compound & system & theory & remark & isotropic ¹⁷O hyperfine coupling [MHz] & principal ¹⁷O hyperfine value (smallest in size) [MHz] & principal ¹⁷O hyperfine value (middle in size) [MHz] & principal ¹⁷O hyperfine value (largest in size) [MHz] \\
\hline
low-density a-InGaZnO$_4$ (ρ = 5.53 g/cm³) & O atom (neighbours Ga at 1.91 Å (which has 4 O), Zn at 1.92 Å (2 O), Zn at 2.12 Å (4 O), In at 2.27 Å (6 O); 3.37 Å from the defect) at an O vacancy holding one H (charge 0; as H on metal; the missing O was bonded to 1 In and 2 Zn; nearest metals Zn at 1.5 Å, Zn at 2.2 Å, In at 2.3 Å, Ga at 3.0 Å and Zn at 3.4 Å) & HSE06 on r2SCAN geometries & not checked against measurements; a learned potential made the glass; it may ionize in a larger cell; this form is never the stable one in HSE06 & -55.2 & -48.6 & -49.1 & -67.8 \\